Simulation summary

When gaseous SiBr2I⁻ (singlet, anion of: dibromoiodosilyl radical) is calculated with ωB97X-D3(BJ), the zero-point energy is 0.080 eV.